| Compound | Symmetry | System | Functional | Remark | Surface formation energy [J/m^2] |
|---|---|---|---|---|---|
| RaZnPF | P4/nmm | (101) surface, 7.6 Å film | HSE06 | - | 0.52 |
| (11-20) rhombohedral ordered BaS0.25Se0.75 surface | R-3m, #166 | 9.2 Å thin film | SOGGA | doubtful: it includes the strain energy of another functional's geometry | 0.64 |
| Li2Nb2Se3S | P3m1 | (11-20) surface, 6.9 Å film | PBEsol | - | 1.43 |
| (10-10) hexagonal Ca2Pd surface | P-62m, #189 | 13.6 Å thin film | r2SCAN+SOC | doubtful: it includes the strain energy of another functional's geometry | 0.51 |